Simulation summary

We ran DFT-r2SCAN on PrVGe3 [No. 194] and found that its plasma frequency ω_p is 0.81 eV, its square root of the mean-square Fermi velocity is 1.95 ×10⁵ m/s, its product of resistivity and mean free path is 171 ×10⁻¹⁶ Ω m², its minimum plasma frequency is 0.79 eV, its maximum plasma frequency is 0.82 eV and its ρλ along the most favorable axis is 160 ×10⁻¹⁶ Ω m².

We ran DFT-r2SCAN on LaScW2C3 [Cm] and found that its plasma frequency ω_p is 2.64 eV, its square root of the mean-square Fermi velocity is 4.52 ×10⁵ m/s, its product of resistivity and mean free path is 33.4 ×10⁻¹⁶ Ω m², its minimum plasma frequency is 1.90 eV, its maximum plasma frequency is 3.01 eV and its ρλ along the most favorable axis is 26.4 ×10⁻¹⁶ Ω m².

When Ir2FeSi [P4/mmm] is calculated with DFT-r2SCAN, the plasma frequency ω_p is 4.97 eV, the square root of the mean-square Fermi velocity is 6.30 ×10⁵ m/s, the product of resistivity and mean free path is 14.0 ×10⁻¹⁶ Ω m², the minimum plasma frequency is 2.10 eV, the maximum plasma frequency is 5.91 eV and the ρλ along the most favorable axis is 9.89 ×10⁻¹⁶ Ω m².

We ran DFT-r2SCAN on CaCuGe3 [No. 12] and found that its plasma frequency ω_p is 4.41 eV, its square root of the mean-square Fermi velocity is 7.38 ×10⁵ m/s, its product of resistivity and mean free path is 19.8 ×10⁻¹⁶ Ω m², its minimum plasma frequency is 2.46 eV, its maximum plasma frequency is 5.33 eV and its ρλ along the most favorable axis is 14.2 ×10⁻¹⁶ Ω m².

We ran DFT-r2SCAN on Cu2MgSbS4 [No. 121] and found that its plasma frequency ω_p is 1.75 eV, its square root of the mean-square Fermi velocity is 2.45 ×10⁵ m/s, its product of resistivity and mean free path is 40.0 ×10⁻¹⁶ Ω m², its minimum plasma frequency is 1.29 eV, its maximum plasma frequency is 1.95 eV and its ρλ along the most favorable axis is 33.9 ×10⁻¹⁶ Ω m².

When HfIr2Si2 [No. 139] is calculated with DFT-r2SCAN, the plasma frequency ω_p is 5.22 eV, the square root of the mean-square Fermi velocity is 7.35 ×10⁵ m/s, the product of resistivity and mean free path is 13.7 ×10⁻¹⁶ Ω m², the minimum plasma frequency is 4.60 eV, the maximum plasma frequency is 6.28 eV and the ρλ along the most favorable axis is 9.82 ×10⁻¹⁶ Ω m².

We ran DFT-r2SCAN on Sr2CaPd4In3 [No. 115] and found that its plasma frequency ω_p is 4.13 eV, its square root of the mean-square Fermi velocity is 5.33 ×10⁵ m/s, its product of resistivity and mean free path is 16.1 ×10⁻¹⁶ Ω m², its minimum plasma frequency is 3.86 eV, its maximum plasma frequency is 4.27 eV and its ρλ along the most favorable axis is 14.8 ×10⁻¹⁶ Ω m².

We ran DFT-r2SCAN on GdCuAs2 [No. 129] and found that its plasma frequency ω_p is 5.19 eV, its square root of the mean-square Fermi velocity is 10.3 ×10⁵ m/s, its product of resistivity and mean free path is 20.9 ×10⁻¹⁶ Ω m², its minimum plasma frequency is 0.74 eV, its maximum plasma frequency is 6.33 eV and its ρλ along the most favorable axis is 14.0 ×10⁻¹⁶ Ω m².

We ran r2SCAN+rVV10 on Y8Ge3CTe4 [R-3m] and found that its plasma frequency ω_p is 0.90 eV, its square root of the mean-square Fermi velocity is 3.38 ×10⁵ m/s, its product of resistivity and mean free path is 219 ×10⁻¹⁶ Ω m², its minimum plasma frequency is 0.89 eV, its maximum plasma frequency is 0.92 eV and its ρλ along the most favorable axis is 217 ×10⁻¹⁶ Ω m².

We ran DFT-r2SCAN on SrAu3Ga5 [Cmcm] and found that its plasma frequency ω_p is 4.11 eV, its square root of the mean-square Fermi velocity is 7.09 ×10⁵ m/s, its product of resistivity and mean free path is 21.7 ×10⁻¹⁶ Ω m², its minimum plasma frequency is 3.62 eV, its maximum plasma frequency is 4.58 eV and its ρλ along the most favorable axis is 17.5 ×10⁻¹⁶ Ω m².

When NiZn2 [No. 62] is calculated with DFT-r2SCAN, the plasma frequency ω_p is 5.70 eV, the square root of the mean-square Fermi velocity is 7.30 ×10⁵ m/s, the product of resistivity and mean free path is 11.5 ×10⁻¹⁶ Ω m², the minimum plasma frequency is 4.38 eV, the maximum plasma frequency is 7.16 eV and the ρλ along the most favorable axis is 7.59 ×10⁻¹⁶ Ω m².

We ran DFT-r2SCAN on Ca3Co4Ge4 [No. 217] and found that its plasma frequency ω_p is 1.69 eV, its square root of the mean-square Fermi velocity is 1.82 ×10⁵ m/s and its product of resistivity and mean free path is 35.3 ×10⁻¹⁶ Ω m².

When Co2RuTa4Se12 [No. 12] is calculated with r2SCAN+rVV10, the plasma frequency ω_p is 1.88 eV, the square root of the mean-square Fermi velocity is 3.52 ×10⁵ m/s, the product of resistivity and mean free path is 55.0 ×10⁻¹⁶ Ω m², the minimum plasma frequency is 0.33 eV, the maximum plasma frequency is 3.19 eV and the ρλ along the most favorable axis is 19.6 ×10⁻¹⁶ Ω m².

When TiNbMoCo [F-43m] is calculated with DFT-r2SCAN, the plasma frequency ω_p is 3.95 eV, the square root of the mean-square Fermi velocity is 4.71 ×10⁵ m/s and the product of resistivity and mean free path is 15.8 ×10⁻¹⁶ Ω m².

When TaRu3 [No. 139] is calculated with DFT-r2SCAN, the plasma frequency ω_p is 5.95 eV, the square root of the mean-square Fermi velocity is 4.52 ×10⁵ m/s, the product of resistivity and mean free path is 6.80 ×10⁻¹⁶ Ω m², the minimum plasma frequency is 5.05 eV, the maximum plasma frequency is 6.36 eV and the ρλ along the most favorable axis is 5.98 ×10⁻¹⁶ Ω m².

When Zr3IrS [Cmcm] is calculated with DFT-r2SCAN, the plasma frequency ω_p is 3.23 eV, the square root of the mean-square Fermi velocity is 4.48 ×10⁵ m/s, the product of resistivity and mean free path is 22.4 ×10⁻¹⁶ Ω m², the minimum plasma frequency is 2.35 eV, the maximum plasma frequency is 4.12 eV and the ρλ along the most favorable axis is 15.5 ×10⁻¹⁶ Ω m².

We ran DFT-r2SCAN on Y2MgNi2 [No. 65] and found that its plasma frequency ω_p is 3.92 eV, its square root of the mean-square Fermi velocity is 4.19 ×10⁵ m/s, its product of resistivity and mean free path is 14.5 ×10⁻¹⁶ Ω m², its minimum plasma frequency is 3.44 eV, its maximum plasma frequency is 4.38 eV and its ρλ along the most favorable axis is 11.4 ×10⁻¹⁶ Ω m².

When NiCu5Ge2 [No. 55] is calculated with DFT-r2SCAN, the plasma frequency ω_p is 6.33 eV, the square root of the mean-square Fermi velocity is 7.04 ×10⁵ m/s, the product of resistivity and mean free path is 9.02 ×10⁻¹⁶ Ω m², the minimum plasma frequency is 5.95 eV, the maximum plasma frequency is 6.60 eV and the ρλ along the most favorable axis is 8.16 ×10⁻¹⁶ Ω m².

When La3Rh2CuIn3 [No. 189] is calculated with DFT-r2SCAN, the plasma frequency ω_p is 3.53 eV, the square root of the mean-square Fermi velocity is 4.23 ×10⁵ m/s, the product of resistivity and mean free path is 17.8 ×10⁻¹⁶ Ω m², the minimum plasma frequency is 2.48 eV, the maximum plasma frequency is 5.00 eV and the ρλ along the most favorable axis is 9.06 ×10⁻¹⁶ Ω m².

When HfRh3Zn2 [No. 164] is calculated with DFT-r2SCAN, the plasma frequency ω_p is 4.07 eV, the square root of the mean-square Fermi velocity is 5.62 ×10⁵ m/s, the product of resistivity and mean free path is 18.1 ×10⁻¹⁶ Ω m², the minimum plasma frequency is 3.55 eV, the maximum plasma frequency is 4.31 eV and the ρλ along the most favorable axis is 16.4 ×10⁻¹⁶ Ω m².

We ran DFT-r2SCAN on ThCo9Si2 [No. 141] and found that its plasma frequency ω_p is 2.24 eV, its square root of the mean-square Fermi velocity is 1.96 ×10⁵ m/s, its product of resistivity and mean free path is 25.9 ×10⁻¹⁶ Ω m², its minimum plasma frequency is 2.13 eV, its maximum plasma frequency is 2.45 eV and its ρλ along the most favorable axis is 23.1 ×10⁻¹⁶ Ω m².

When Cu2P [No. 225] is calculated with DFT-r2SCAN, the plasma frequency ω_p is 7.04 eV, the square root of the mean-square Fermi velocity is 8.19 ×10⁵ m/s and the product of resistivity and mean free path is 8.23 ×10⁻¹⁶ Ω m².

When Hf5Ni2Pt [Ibam] is calculated with DFT-r2SCAN, the plasma frequency ω_p is 2.24 eV, the square root of the mean-square Fermi velocity is 1.89 ×10⁵ m/s, the product of resistivity and mean free path is 19.9 ×10⁻¹⁶ Ω m², the minimum plasma frequency is 1.50 eV, the maximum plasma frequency is 2.56 eV and the ρλ along the most favorable axis is 15.9 ×10⁻¹⁶ Ω m².

We ran DFT-r2SCAN on NiPt6Ag [P4/mmm] and found that its plasma frequency ω_p is 4.87 eV, its square root of the mean-square Fermi velocity is 3.90 ×10⁵ m/s, its product of resistivity and mean free path is 8.89 ×10⁻¹⁶ Ω m², its minimum plasma frequency is 4.47 eV, its maximum plasma frequency is 5.05 eV and its ρλ along the most favorable axis is 8.46 ×10⁻¹⁶ Ω m².